Calculated properties

According to transition-state theory on ωB97M-V//r2SCAN+rVV10, the reaction Ru(tmm)(CO)3 → Ru(tmm)(CO)2* + CO (Ru(tmm)(CO)3 = tricarbonyl(trimethylenemethane)ruthenium) at a full inhibitor layer of aniline (bound by aniline → C6H6N* + H*; 2.7 per nm²) on pristine amorphous Al₂O₃ (1.11 nm² supercell, gas pressure 10 Pa) (remark: not checked against measurements; an unconfirmed saddle; one patch of a glass that a learned potential made; with estimated vibrations) has a log10 of the net rate per site in s⁻¹, ignoring competing reactions (150 °C) of -16.6, a log10 of the net rate per site in s⁻¹, ignoring competing reactions (250 °C) of -13.4 and a log10 of the net rate per site in s⁻¹, ignoring competing reactions (350 °C) of -11.1.
According to transition-state theory on r2SCAN+rVV10, the reaction O-H* + Mo(PhEt)2 → O-Mo(PhEt)(PhEt·H)* (Mo(PhEt)2 = bis(ethylbenzene)molybdenum) on (101) surface of α-cristobalite SiO₂ with 4.9 single Si-OH groups per nm² (1.63 nm² supercell, gas pressure 10 Pa) (remark: this method missed its lab check on sticking probabilities; a lower path may exist; the product can fall back, so it assumes a further step that takes 1 s) has a log10 of the net rate per site in s⁻¹, ignoring competing reactions (150 °C) of -8.8, a log10 of the net rate per site in s⁻¹, ignoring competing reactions (250 °C) of -10.1, a log10 of the net rate per site in s⁻¹, ignoring competing reactions (350 °C) of -11.0 and a log10 of the net rate per site in s⁻¹, ignoring competing reactions (450 °C) of -11.6.
At the transition-state theory on rev-vdW-DF2//r2SCAN+rVV10 level, the reaction O-H* + HfCl4 → O-HfCl3* + HCl at a full inhibitor layer of butyl(dimethylamino)dimethylsilane (bound by SiMe2(nBu)(NMe2) + H* → SiC6H15* + C2H7N; 2.5 per nm²) on amorphous HfO₂ film surface with an areal OH density of 6.7/nm² (1.19 nm² supercell, gas pressure 10 Pa) (remark: not checked against measurements; from a constrained structure, not a true saddle; one patch of a glass that a learned potential made; other bonds change too; the separated products may be too high; the top may be a constrained point on the way into the layer; with estimated vibrations) shows a log10 of the net rate per site in s⁻¹, ignoring competing reactions (150 °C) of -18.3, a log10 of the net rate per site in s⁻¹, ignoring competing reactions (250 °C) of -15.1 and a log10 of the net rate per site in s⁻¹, ignoring competing reactions (350 °C) of -13.0.
At the transition-state theory on rev-vdW-DF2//r2SCAN+rVV10 level, the reaction [C6H5O]* + HfCl4 → Cl* + [C6H5O]HfCl3 at a full inhibitor layer of phenol (bound by phenol → C6H5O* + ½ H2; 4.7 per nm²) on clean (111) facet of Cu (1.48 nm² supercell, gas pressure 10 Pa) (remark: not checked against measurements; a lower path may exist; from a constrained structure, not a true saddle; the top may be a constrained point on the way into the layer; with estimated vibrations) shows a log10 of the net rate per site in s⁻¹, ignoring competing reactions (150 °C) of -9.6, a log10 of the net rate per site in s⁻¹, ignoring competing reactions (250 °C) of -7.7 and a log10 of the net rate per site in s⁻¹, ignoring competing reactions (350 °C) of -6.3.